Q: What does r2SCAN-D4//ωB97X-D3(BJ) give for the gas-phase dissociative electron attachment e⁻ + AlH(OiPr) → AlH⁻ + OiPr (remark: not checked against measurements)?
A: The reaction threshold energy from thermochemistry at 0 K is 3.21 eV.